First-principles data

At the r2SCAN level, the hydrogen-arsenic pair (Hᵢ–As(Si)) in quartz (silicon dioxide) in P3₂21 (in its lowest form at each charge) (remark: the pair may not be bound; not checked against measurements) shows a transition level above valence band (0/-2) of 5.96 eV, a pressure coefficient of the transition level's height above the valence band (0/-2) of 9 meV/GPa and a pressure coefficient of the transition level's depth below the conduction band (0/-2) of 84 meV/GPa.
According to CCSD(T)//ωB97X-D3(BJ), the polar dissociation of an isolated ReF₅ molecule to ReF₄⁺ and F⁻ by electron impact (remark: not checked against measurements) has a thermochemical threshold energy at 0 K of 10.54 eV.
According to LAK on r²SCAN geometries, an H atom (neighbours Zn at 1.69 Å (which has 3 O), In at 1.98 Å (5 O); nearest O at 2.82 and 2.91 Å) at an O vacancy holding one H (charge +1; as H on metal; the missing O was bonded to 3 In and 1 Zn; nearest metals Zn at 1.9 Å, In at 2.2 Å, In at 2.6 Å, In at 2.7 Å and Zn at 2.7 Å) in amorphous In-Zn oxide (In:Zn = 1:1) (remark: such values missed their lab check, which had only other elements; a learned potential made the glass) has a quadrupole coupling C_Q of ²H of 0.045 MHz and a field-gradient asymmetry η of 0.60.
At the rev-vdW-DF2 level, the elementary reaction AlH(CH₃)₂* → AlH(CH₃)* + CH₃* on the Al-terminated (001) surface of θ-phase CuAl₂ with copper preadsorbed at 21.9 atoms/nm² (1.46 nm² cell) (remark: this method puts whole depositions too far uphill; the surface itself rearranges; the layer rearranges into a lower form than its reference; it may split as it lands; a bond is so stretched that an adsorbate may be little more than its pieces; an adsorbed state may be short-lived; the layer has a lower arrangement that the search missed; the layer is metastable) shows a reaction energy (each species adsorbed separately) of 0.51 eV.
According to HSE06+rVV10 on r²SCAN+rVV10 geometries, one lithium atom on an unsupported 1T-PtSe₂ monolayer with two selenium vacancies, one on each side, at the closest possible distance (remark: the same calculation in r2SCAN+rVV10 missed its lab check) has a binding energy (at its deepest site, against the free atom, positive if bound) of 3.12 eV and an energy relative to an adatom on the pristine sheet (at its deepest site) of -1.12 eV.
At the r2SCAN level, the carbon-carbon pair (C(O)–C(Al)) in corundum (aluminium oxide) (charge +3, C1 symmetry, local vibrational mode: the 2nd highest of 4, mainly a stretch of O-C) (remark: its lab check passed, but had no case like this; the structure may be metastable in r2SCAN) shows a harmonic wavenumber of 1102 cm-1, a harmonic wavenumber (¹³C in place of ¹²C at both of the defect's C) of 1071 cm-1 and a harmonic wavenumber (¹⁸O in place of ¹⁶O at an O 1.38 Å from the defect's C) of 1093 cm-1.
At the HSE06 on r²SCAN geometries level, an O atom (bonded to 4 In; 3.13 Å from the defect) at an O vacancy holding two H (charge 0; as two H on metals; the missing O was bonded to 4 In; nearest metals In at 2.0 Å, In at 2.1 Å, In at 2.9 Å, In at 3.2 Å and In at 3.6 Å) in a-In₂O₃ (remark: such values missed their lab check; a learned potential made the glass; the structure isn't a minimum in HSE06; the sign means little, as η is near 1) shows a quadrupole coupling C_Q of ¹⁷O of -2.28 MHz.
At the r2SCAN level, interstitial C at the metastable form of the coincidence interface of Si-terminated NiSi2(111) with O-terminated α-quartz SiO2(0001) (most stable interstitial site, one solute atom per 0.88 nm², matched at 7:4 surface cells, rotated by 19.1°, SiO2 strained by 2.4% and 2.4%) (remark: not checked against measurements; an idealized interface, with no sites tried inside the SiO2; the partner has distorted; the clean interface may be only metastable) shows a segregation energy from an interstitial site in bulk NiSi2 (negative if bound) of -2.59 eV.
According to PBEsol ΔSCF on r²SCAN+rVV10 geometries, a surface Zn atom (bonded to 3 O, and to N of the adsorbate; 1.5 Å below the adsorbate-free surface's top heavy atom; one of 2 alike) beside intact adsorbed SiMe2(NMe2)2 on pristine surface of amorphous InGaZnO₄ (coverage 0.86 per nm²) (remark: its lab check passed, but had no case like this; one small patch, and a learned potential made the glass; its calibration, in a metal, may not carry over) has a core-level Zn 2p3/2 binding energy (from the vacuum level of the adsorbate-free surface, calibrated to one measured line) of 1027.31 eV.
At the PBE0-D3(BJ)//ωB97X-D3(BJ) level, gaseous AsH2Br (name: bromoarsine) shows a vertical ionization energy of 9.83 eV.
According to PBEsol + Boltzmann transport with a constant mean free path, IrSn4 in I41/acd (r2SCAN structure) (remark: the same calculation in r2SCAN missed its lab check) has an apparent carrier density from the size of the mean Hall coefficient at 295 K of 1.67 ×10²² cm⁻³ and a Hall mobility at 295 K per nm of mean free path of 1.66 cm²/(V s).
According to r²SCAN ΔSCF on HSE06 geometries, an O atom (bonded to 2 Si at 1.62 to 1.64 Å with an angle of 138°; 2.7 Å from the defect's centre; 0.5 Å into the Si from the interface) at interstitial H (charge +1; 2.5 Å into the Si from the interface) in a stack of model 2 of the SiO₂/Si(001) interface (remark: atoms' shifts narrowly missed their lab check; one small model of the interface) has a core-level O 1s binding-energy shift (relative to the same atom without the defect) of 0.64 eV.
According to HSE06 on r²SCAN+rVV10 geometries, a free-standing (010) film of 6 cation layers cut from polar orthorhombic (Pca21) HfO2 (polar axis c, with 2 × (O replaced by NH) on each face per 26 Å² cell) (remark: not checked against measurements) has a surface energy (mean of both faces, relative to the crystal and free NH3 and H2O at 0 K) of 2.94 J/m2, an energy relative to the bulk monoclinic (P21/c) phase and free NH3 and H2O at 0 K of 877.4 meV per cation, an energy of the crystal that it was cut from relative to the bulk monoclinic (P21/c) phase of 72.4 meV per cation and an energy change from the bare film (per O replaced by NH, taking up NH3 and giving off H2O, negative if favorable) of 0.831 eV.
At the LAK ΔSCF on r²SCAN geometries level, an O atom (neighbours Ga at 1.79 Å (which has 4 O), Zn at 1.86 Å (4 O), Zn at 1.95 Å (3 O); 2.41 Å from the defect) at an O vacancy holding two H (charge 0; as two H on metals; the missing O was bonded to 1 In, 1 Ga and 2 Zn; nearest metals In at 1.9 Å, Zn at 2.4 Å, Zn at 2.4 Å, Ga at 2.7 Å and Zn at 3.4 Å) in amorphous phase of In-Ga-Zn-O with 1:1:2 cation stoichiometry (remark: not checked against measurements; a learned potential made the glass; includes a lasting rearrangement of the glass) shows a core-level O 1s binding-energy shift (relative to its element's mean in the defect-free film) of 0.25 eV.
At the r2SCAN level, tellurium on the antimony site (Te(Sb)) in zinc-blende aluminium antimonide (charge +1) shows a distance from Te to Al (the 4 nearest Al) of 2.77 Å and a stretching force constant between Te and Al (the 4 nearest Al) of 2.7 eV/Å².
At the r²SCAN+rVV10 level, In single atom + V_S(top) in free-standing GaS monolayer (where it lands from above, in a periodic sheet of 63 atoms) shows a highest filled level relative to the vacuum (on the atom's side) of -4.92 eV and a lowest empty level relative to the vacuum (on the atom's side) of -4.21 eV.
According to HSE06, H_i defect in amorphous In-Zn oxide, cation ratio In:Zn = 2:1 (32 sampled sites that can trap electrons, Fermi level at the conduction band minimum) (remark: a learned potential made the glass) has a share of sites whose stable charge is +1 of 100 %.
According to r²SCAN+rVV10, the reaction N-H* + AlEt3 → N-AlEt2* + C2H6 (first ligand exchange) on AlN(10-10) with Al-NH₂ and N-H surface groups, one on each top Al and N atom (0.93 nm² cell) has a length of the new Al-N bond in the product of 1.84 Å.
At the transition-state theory with Eckart tunneling on PW6B95-D3(BJ)//ωB97X-D3(BJ) level, the addition VOCl₃(g) + H₂O(g) → V(OH)₂Cl₃(g) (remark: not checked against measurements; may be far slower at low pressure) shows a log10 of the rate constant in cm³ molecule⁻¹ s⁻¹ (100 °C, high-pressure limit) of -31.7, a log10 of the rate constant in cm³ molecule⁻¹ s⁻¹ (200 °C, high-pressure limit) of -27.9, a log10 of the rate constant in cm³ molecule⁻¹ s⁻¹ (300 °C, high-pressure limit) of -25.4 and a log10 of the rate constant in cm³ molecule⁻¹ s⁻¹ (400 °C, high-pressure limit) of -23.6.
At the PBEsol (partly with r²SCAN force constants) + T-matrix and Boltzmann transport level, zirconium on the indium site (Zr(In)) in cubic indium(III) arsenide in F-43m (charge +1, no free-carrier scattering, 1e20 defects/cm³) (remark: the same calculation in r2SCAN missed its lab check on dopants that give free carriers; the defect's scattering is probably a little low; the host's gap nearly or wholly closes in this functional) shows a mean phonon-defect scattering rate (0.5 THz) of 0.33 ns⁻¹, a mean phonon-defect scattering rate (1 THz) of 14 ns⁻¹, a mean phonon-defect scattering rate (1.5 THz) of 54 ns⁻¹ and a mean phonon-defect scattering rate (2 THz) of 38 ns⁻¹.
At the scalar-relativistic CCSD(T) level, a single gas-phase pair of neutral Sc and Ba atoms (lowest electronic state found, relative to the separate atoms) (remark: not checked against measurements) shows an interaction energy (0.9 Å apart) of 276.5 eV, an interaction energy (1 Å apart) of 187.7 eV, an interaction energy (1.1 Å apart) of 125.9 eV, an interaction energy (1.2 Å apart) of 86.36 eV, an interaction energy (1.3 Å apart) of 60.17 eV and an interaction energy (1.5 Å apart) of 29.99 eV.
According to r²SCAN+rVV10, tricarbonyl(trimethylenemethane)ruthenium adsorbed on a full inhibitor layer of butylphosphonic acid (bound by BuPO3H2 → PC4H10O3* + ½ H2; 5.9 per nm²) on bare Mo(110) (1.54 nm² cell) has a shortest distance from the molecule's O to an inhibitor's H of 2.55 Å, a height of the precursor's Ru above the undisturbed layer's top heavy atom of 3.7 Å and a net Bader charge of the adsorbed molecule of -0.01 e.
At the HSE06 level, an interstitial tantalum atom (Taᵢ) in c-elemental silicon (with the pure elements as reservoirs) (remark: a lower state may be missing; a hybrid suits this metal reservoir poorly; not checked against measurements) shows a formation energy with Fermi level in mid gap of 3.07 eV, a most stable charge with Fermi level in mid gap of 0.00 e, a formation energy with Fermi level at valence band top (charge +2) of 2.18 eV, a formation energy with Fermi level at valence band top (charge +1) of 2.52 eV, a formation energy with Fermi level at valence band top (charge 0) of 3.07 eV and a formation energy with Fermi level at valence band top (charge -1) of 4.09 eV.
At the harmonic transition-state theory on optB88-vdW//rev-vdW-DF2 level, loss of a C atom from CCN* to the Ni/Si-terminated NiSi(111) surface, leaving CN* + C* (remark: the same calculation in rev-vdW-DF2 missed its lab check on barriers; the surface itself rearranges) shows a log10 of the backward rate constant in s⁻¹ (300 °C, per site at unit coverages) of 0.5.